CaLaNiCu (010) [Amm2] (3.9 Å thick film) was studied in DFT-PBEsol (remark: doubtful), where its density of states within about 0.2 eV of the Fermi energy equals 0.801 states/eV per atom.

Zr₃O₂ [R3̄c] was studied in WC (remark: doubtful: it includes the strain energy of another functional's geometry), where its heat of formation equals -2.24 eV atom⁻¹.